When P at an Ta site in a-TaC (site-averaged) is calculated with RPBE on r2SCAN geometries (remark: not checked against measurements; a learned potential made the glass; some hops differ from the host atom's; sites were chosen for an easy hop of the host's atom), the vacancy binding energy, Eb, with a neighbouring Ta vacancy (positive if attractive) is 0.59 eV and the relative activation energy for vacancy hopping vs Ta (barrier difference less binding) is -1.31 eV.

We ran rev-vdW-DF2 on the band of the antisymmetric Mo-F stretch of F bonded to Mo and W (mixed with the W-F stretch of F bonded to Mo and W; 2 modes per cell) at the reacting site after the step MoF6 → MoF5* + F* on bare W(110) (1.1 nm² cell) (remark: such values missed their lab check in r2SCAN+rVV10; the product may have lower forms) and found that its intensity-weighted average harmonic wavenumber is 477 1/cm.

When the band of the twist of CH2 bonded to C and N (mixed with the wag of CH2 bonded to C and N; the higher in wavenumber of 2 such; one mode per cell) at the reacting site before the step (O)2Hf(NEtMe)2* + H2O → (O)2Hf(NEtMe)(OH)* + HNEtMe (earlier: Hf(NEtMe)4 binds at O-H and loses NEtMe as HNEtMe, then the grafted group loses NEtMe as HNEtMe to another O-H) on a-SiO2 surface at a coverage of 4.1 OH/nm² (lateral cell size 1.5 nm²) is calculated with GGA-PBEsol (remark: not checked against measurements; one small patch, and a learned potential made the glass; rough, from few k-points), the infrared band strength per cell, summed over the two in-plane axes is 6.0 km/mol.

When Zr(NEtMe)4 adsorbed on β-Si3N4(0001) with 6.0 OH and 6.0 NH per nm² (coverage 0.67 per nm², intact) is calculated with r2SCAN+rVV10 (remark: the surface is metastable, as it has a lower form; at best metastable, as a reacted form is lower in r2SCAN+rVV10), the shortest donor-H-to-acceptor distance in O-H···N hydrogen bonds from the surface is 1.72 Å, the largest Δd(Zr-N) on adsorption is 0.084 Å and the largest Δd(C-N) on adsorption is 0.020 Å.